Simulation summary

indium gallium zinc oxide (InGaZnO4) in No. 10, nearest-neighbor Sn_Ga–Al_Ga pair, ordered rows of gallium and zinc, defect charge +1 by DFT (r2SCAN) (remark: such values missed their lab check) => initial-state O 1s core-level binding energy shift relative to the pristine crystal for an atom 0.9 Å from the defect center 0.61 eV, initial-state O 1s core-level binding energy shift relative to the pristine crystal for an atom 2.4 Å from the defect center 0.04 eV, initial-state O 1s core-level binding energy shift relative to the pristine crystal for an atom 2.5 Å from the defect center 0.06 eV, initial-state O 1s core-level binding-energy shift relative to the perfect crystal (single atom 2.6 Å from the defect center, lower value of the 2 inequivalent sites at that distance) 0.35 eV, initial-state O 1s core-level binding energy shift relative to the pristine crystal, averaged over 2 atoms at 2.6 Å from the defect center (higher value of 2 inequivalent site types at that distance) 0.76 eV, initial-state O 1s core-level binding energy shift relative to the pristine crystal for an atom 2.7 Å from the defect center 1.03 eV